Computed values

r²SCAN+rVV10 predicts that RbNa2InBr4 (P2/m, monoclinic) has a Rb 4p electron count per atom (filled states) of 6.0, an occupied Rb 4p band centre relative to the VBM of -10.21 eV, an In 5s electron count per atom (filled states) of 1.9, an occupied In 5s band centre relative to the VBM of -2.46 eV, an In 5p electron count per atom (filled states) of 0.9 and a Br 4p electron count per atom (filled states) of 5.6.
r2SCAN gives NiPt9Cu2 (P4/mmm) a Ni 3d electron count per atom (filled states) of 8.7, a centre of gravity of the occupied Ni 3d states with respect to the Fermi energy of -2.02 eV, a Pt 5d electron count per atom (filled states) of 9.0, a centre of gravity of the occupied Pt 5d states with respect to the Fermi energy of -3.50 eV, a Cu 3d electron count per atom (filled states) of 9.7 and a centre of gravity of the occupied Cu 3d states with respect to the Fermi energy of -2.28 eV.
r²SCAN+rVV10 gives YbY2Se4 (Pnma, orthorhombic) an Yb 5d electron count per atom (filled states) of 1.6, an Yb 4f electron count per atom (filled states) of 13.6, a centre of gravity of the occupied Yb 4f states with respect to the Fermi energy of -0.09 eV, an Y 4d electron count per atom (filled states) of 1.8, a Se 4p electron count per atom (filled states) of 4.7 and a centre of gravity of the occupied Se 4p states with respect to the Fermi energy of -3.73 eV.
r2SCAN predicts that Ca2Pt (Fm-3m, cubic) has a Pt 5d electron count per atom (filled states) of 9.6 and a centre of gravity of the occupied Pt 5d states with respect to the Fermi energy of -3.09 eV.